DFT results

When Ta2O5 (tantala) (Cmmm) (applied [100]–[010] shear of +1.8%) is calculated with HSE06, the calculated energy band gap is 3.66 eV. Measurements on unstrained Ta2O5 (phase not stated) find a band gap of 3.9 eV. When Na2Bi2O2SSe (P4mm) is calculated with DD-RSH-CAM, the calculated energy band gap is 1.92 eV. When Ga2O3 (gallium(III) oxide) (R-3) (at a pressure of 6 GPa) is calculated with HSE06, the calculated energy band gap is 4.90 eV. In the lab, Ga2O3 (C2/m) at ambient pressure shows a band gap of 4.9 eV (bulk). When BaLa2ZnS5 (I4/mcm) is calculated with PBEsol, the calculated energy band gap is 1.30 eV. When Ba2YAsO6 (Fm-3m) (with the lattice vectors of Ba2ScAsO6) is calculated with HSE06, the calculated energy band gap is 6.05 eV. When ordered CdS0.5Se0.5 (Pmc21) is calculated with PBEsol, the calculated energy band gap is 0.77 eV. We ran r2SCAN on Cs2AuAs (Cmcm) (-1.5% biaxial strain in the (001) plane) and found that its calculated energy band gap is 1.07 eV. When LuMo5 (P4/mmm) (+1% strain applied along the [100] axis) is calculated with HSE06, the calculated energy band gap is 0.00 eV. When BaPdS2O6 (C2/c) is calculated with HSE06, the calculated energy band gap is 3.02 eV. We ran HSE06 on TaInS2 (P-6m2) (uniaxial [0001] strain of +2.4%, laterally clamped) and found that its calculated energy band gap is 0.00 eV. We ran PBEsol on CaNi2Al (R-3m) and found that its calculated energy band gap is 0.00 eV. When Cs3As (cesium arsenide) (Fm-3m) is calculated with HSE06, the calculated energy band gap is 1.24 eV. When Pb3CdTe4 (Pmmm) ((001) biaxial strain, ε = +1%) is calculated with r2SCAN, the calculated energy band gap is 0.00 eV. We ran LDA on SnPtS2Se2 (P-3m1) (remark: doubtful: the gap is so narrow that the bands may be crossed or inverted) and found that its calculated energy band gap is 0.14 eV. We ran HSE06 on Sr2AuO2Br (R-3m) (with the lattice vectors of Ba2AuO2Br) and found that its calculated energy band gap is 3.76 eV. When Rb3TeF (Pm-3m) is calculated with HSE06, the calculated energy band gap is 3.04 eV. When InSbV2O8 (P2) (with the lattice vectors of BiSbV2O8) is calculated with B3PW91, the calculated energy band gap is 3.53 eV. When NbAu4 (I4/m) (uniaxial [001] strain of -2.4%, laterally clamped) is calculated with HSEsol, the calculated energy band gap is 0.00 eV. We ran r2SCAN on Ag2ZnSnTe4 (I-4) (+2.25% (001) biaxial strain, out-of-plane dimension fixed) and found that its calculated energy band gap is 0.34 eV. When Cs2CdS2 (Ibam) ((010) biaxial strain, ε = +0.8%) is calculated with optB86b-vdW, the calculated energy band gap is 2.20 eV. When CaYCo2Ge2 (C2/m) is calculated with PBEsol+DMFT, the calculated energy band gap is 0.00 eV. We ran LDA on Zr2CrFe3 (R-3m) (remark: not the ground state) and found that its calculated energy band gap is 0.00 eV. When LaYO2 (R-3m) is calculated with PBEsol+U, the calculated energy band gap is 0.00 eV. When K2MgC2O6 (R-3m) is calculated with HSE06, the calculated energy band gap is 6.18 eV. We ran B3PW91 on ordered Sn0.125Si0.875 (Cm) ((001) biaxial strain, ε = +1.6%) and found that its calculated energy band gap is 1.25 eV. When Al2B3N4As (Imm2) is calculated with HSE06, the calculated energy band gap is 1.33 eV. We ran TASK on InAl2N3 (I-4m2) and found that its calculated energy band gap is 2.77 eV. When ScSnTe (P4/nmm) (+1% biaxial strain in the (001) plane, other dimensions held) is calculated with HSE06, the calculated energy band gap is 0.00 eV. We ran ωB97X on BAl2P2As (P3m1) and found that its calculated energy band gap is 5.97 eV. We ran HSE06 on Cu2CdHfSe2Te2 (Fmm2) ((001) biaxial strain, ε = +0.5%) and found that its calculated energy band gap is 1.59 eV. We ran r2SCAN+rVV10 on Nb2RuCu (P4/mmm) and found that its calculated energy band gap is 0.00 eV. When ordered In0.4Ga0.4Al0.2As (R3m) is calculated with evGW0@r2SCAN, the calculated energy band gap is 0.95 eV.